Simulation summary

| compound | symmetry | method | result |
|---|---|---|---|
| triclinic Gd2Ge2O7 | P1, #1 | DFT-r2SCAN | bulk elastic modulus 121 GPa |
| trigonal Sb2As (01-11) | P-3m1, #164 | r2SCAN+rVV10 | WF 4.26 eV |
| cubic AcAs | Fm-3m, #225 | DFT-HSE06 | calculated min. direct gap 0.70 eV |
| rhombohedral Ni5Al4Ge | R-3m, #166 | DFT-r2SCAN | E_f -0.55 eV/atom |